Fe1 Li1 Mg1 O3 [Imm2], +1.5% strain applied along the [001] axis
functional: r²SCAN
remark: doubtful
hole mass (harmonic mean over directions): 1.507 m_e

Ti2V2Si2C [Cm], at 6 GPa
functional: r²SCAN
longest distance from Si to its first shell of neighbours: 3.069 Å
change in volume: -3.715 %

Ba1 Cd1 F1 Sb1 [P4/nmm]
functional: r²SCAN
calculated band gap: 0.56 eV

Al5 Ir6 Li1 [Cmmm], +1.5% strain applied along the [001] axis
functional: PBEsol
volume: 13.2 Å³/atom